Task: estimate the r2SCAN+D3(BJ)-ATM result for the rhombohedral O3ScY (10-11) surface (space group R-3) (13.6 Å film).
Answer: surface energy 2.0 J/m²

Q: What does BEEF-vdW give for the orthorhombic GeIn5 (010) surface (space group Cmmm) (8.2 Å film) (remark: doubtful: it includes the strain energy of another functional's geometry)?
A: The surface energy is 0.3 J/m².

Q: What does r2SCAN give for the tetragonal CsNaPo (100) surface (space group P4/nmm) (13.4 Å film)?
A: The surface energy is 0.3 J/m².

Task: estimate the TM result for the (010) surface of HfNb2P (space group Cmcm) (9.8 Å film) (remark: doubtful: it includes the strain energy of another functional's geometry).
Answer: surface energy 2.7 J/m²